| compound | symmetry | functional | remark | bulk modulus [GPa] |
|---|---|---|---|---|
| orthorhombic K<sub>4</sub>Pb<sub>2</sub>P<sub>2</sub>BrCl | Immm | SevenNet-l3i5 (machine-learned potential) | doubtful: it relaxed to a cell whose proportions differ from the given one's by over 8% | 23 |
| orthorhombic TiWAl<sub>4</sub> | Amm2 | SevenNet-l3i5 (machine-learned potential) | - | 129 |
| YScInGaN4 | P2/m | SevenNet-l3i5 (machine-learned potential) | - | 189 |
| tetragonal Cu<sub>3</sub>NiZn<sub>4</sub> | I4/mmm | PET-OMat-S (machine-learned potential) | - | 120 |
| tetragonal LaSi<sub>2</sub>TaO<sub>8</sub> | I-4m2 | SevenNet-0 (machine-learned potential) | - | 182 |
| monoclinic Cd<sub>2</sub>Bi<sub>2</sub>O<sub>4</sub>BrCl | Pm | PBE+D3(BJ) | - | 45 |
| rhombohedral Zn<sub>5</sub>S<sub>4</sub>Se | R3m | SevenNet-l3i5+D3(BJ) (machine-learned potential) | - | 74 |
| tetragonal Cs<sub>2</sub>AgInClF<sub>5</sub> | I4mm | PET-MAD-S 1.6 (machine-learned potential) | - | 34 |
| Mn8Ru4Si3Ge | P-43m | SevenNet-l3i5 (machine-learned potential) | - | 219 |
| trigonal Ga<sub>6</sub>As<sub>5</sub>N | P31m | MACE-MPA-0+D3(BJ) (machine-learned potential) | - | 69 |
| rhombohedral MgCdSnGeO<sub>6</sub> | R3 | SevenNet-0+D3(BJ) (machine-learned potential) | - | 154 |
| orthorhombic W<sub>2</sub>MoSi<sub>6</sub> | Fmmm | PBEsol | - | 231 |